Computed values

At the r2SCAN, with independent particles level, IrSi₂ (Cmce) shows an extinction coefficient k of the film at 365 nm of 2.09 and a film n at 365 nm of 3.24.
According to DFT-r2SCAN, the (121) V₄NiB₄ surface (Immm) has a γ_surf of 3.15 J/m^2.
According to r2SCAN+rVV10, the (02-21) surface of Ir4Sb9As3 (R3) (remark: may be polar) has a γ_surf of 1.23 J/m^2.
At the DFT-r2SCAN level, Sr₂IrTeO₆ (C2/m) shows a calculated bandgap energy of 0.00 eV.
At the DFT-r2SCAN level, TlPO₃ (P-42₁c) shows a calculated bandgap energy of 4.57 eV.
According to r2SCAN+U, MgMo₂O₅ (Cmcm) has a mean atomic volume of 12.6 Å3/atom.
At the DFT-r2SCAN level, Sr2LaO3 (P-3m1) shows a transparency bandwidth above the lowest plasmon energy of 1.17 eV, a hyperbolic bandwidth of 0.67 eV, a C*ab of 57, a lightness index L* of 54, a CIE a* of 26 and a CIELAB yellow-blue coordinate b* of 50.
At the strained cells' stresses (r2SCAN+rVV10) level, BaCu₂GeSe₄ (P3₁21) shows a longitudinal elastic modulus (AMSET input) of 90 GPa.
At the DFT-r2SCAN level, Sc₂TiN₃ (I4/mmm) shows a r2SCAN resistivity of a square wire of width 8 nm at 300 K, including any spin-orbit correction of 25.5 μΩ-cm, a r2SCAN Drude scattering time τ of electrons at 300 K, including any SOC correction of 10.6 fs, a phonon contribution to the resistivity at 77 K from Ziman's formula with the r2SCAN functional and any spin-orbit coupling (SOC) correction of 1.50 μΩ-cm, a r²SCAN intraband plasma frequency with spin-orbit coupling correction, if any of 5.00 eV, a temperature coefficient of the phonon-limited resistivity at 300 K (r2SCAN, with any spin-orbit correction) of 0.447 % per K and an electrical resistivity anisotropy ratio (max/min) of 1.44.
According to DFT-r2SCAN, SrZn2Al2Ge2 (P-3m1) has a mean atomic volume of 21.6 Å3/atom.
At the DFT-HSE06 level, CaPdO₃ (Cmcm) shows a calculated bandgap energy of 2.51 eV.
According to DFT-r2SCAN, LaCu₂Ga₈ (I4/mmm) has a ΔHf of -0.32 eV/atom.
According to DFT-r2SCAN, RbTe₂O₆ (C2/m) (temperature: 300) has a Γ_4ph/Γ_total of heat-carrying phonons at 300 K (r2SCAN, BTE) of 14.5 % and a phonon MFP at 50% of cumulative κL at 300 K from the Boltzmann transport equation with r2SCAN of 3.4 nm.
At the DFT-r2SCAN level, K₄PbGe₃ (P-43n) shows a mean atomic volume of 34.9 Å3/atom.
According to Boltzmann equation in PET-MAD, on a structure that the potential relaxed and DFT didn't, KYMg₄Se₆ (P-3m1) (temperature: 300) has a relative coherence contribution to the lattice thermal conductivity at 300 K (BTE, machine-learned potential) of 2.00 %, a 4ph share of the total scattering rate of heat-carrying phonons at 300 K (phonon BTE with an ML potential) of 12.0 %, a mean free path above which phonons carry half of the heat at 300 K (Boltzmann transport, machine-learned potential) of 34.2 nm, a κL along a at 300 K (MLIP, BTE) of 8.99 W m-1 K-1, a lattice thermal conductivity along the b axis at 300 K from the Boltzmann transport equation with a machine-learning potential of 8.99 W m-1 K-1 and a κL along c at 300 K (MLIP-BTE) of 2.43 W m-1 K-1.
According to r2SCAN+rVV10, ordered Mg₂.₇₅Hg₀.₂₅As₂ (C2) has a modulus of elasticity of 74 GPa.
At the DFT-r2SCAN level, Na₂CdSiO₄ (Pc) shows a total magnetic moment per atom of 0.00 μB/atom.
At the DFT-r2SCAN level, ZrNbSe₂ (P-6m2) shows a ΔHf of -1.07 eV/atom.
At the DFT-HSE06 level, YIn₁₁N₁₂ (Cm) (carriers: electrons) shows an effective mass m* of electrons along the axis of smallest mass from the HSE06 hybrid functional of 0.12 m_e, a HSE06 conduction-band effective mass in the heavy-mass direction of 0.12 m_e, an assured DOS mass md* for electrons from HSE06 of 0.11 m_e, a HSE06 conduction-band complexity factor of 0.9, an assured Fermi surface complexity factor for electrons from HSE06 of 0.9 and a HSE06 minimum direct CB1–CB2 splitting near the CBM of 3 eV.
According to DFT-PBEsol, La₄InS₃ (Pm-3m) has a mean atomic volume of 26.9 Å3/atom.
According to DFT-r2SCAN, IrPtP₄ (P2₁/c) has a B0 of 196 GPa.
According to HSE06+D3, ZnGa₂GeAs₄ (I-42m) has a calculated smallest valence-to-conduction band separation at the same k-point of 1.43 eV, a calculated band-gap energy (incl. SOC) of 1.33 eV, a calculated density of 5.46 g/cm3 and a formation energy with respect to competing phases of 3 meV per atom.
According to DFT-r2SCAN, PtTiO₄ (I4₁md) (temperature: 300) has a lattice thermal conductivity along the most conductive direction at 300 K (BTE, r2SCAN) of 16.50 W m-1 K-1, a Tr(κL)/3 of the isotopically pure material at 300 K (BTE, r2SCAN functional) of 14.98 W m-1 K-1, a Γ_4ph/Γ_total of heat-carrying phonons at 300 K (r2SCAN, BTE) of 5.8 %, a phonon MFP at 50% of cumulative κL at 300 K from the Boltzmann transport equation with r2SCAN of 65.3 nm, an a-axis lattice thermal conductivity at 300 K (r2SCAN, phonon BTE) of 14.12 W m-1 K-1 and a lattice thermal conductivity along the b axis at 300 K (BTE, r2SCAN) of 14.12 W m-1 K-1.
At the r2SCAN+D4 level, the (20-21) NiAs-type TiSe surface shows a work function of 3.63 eV.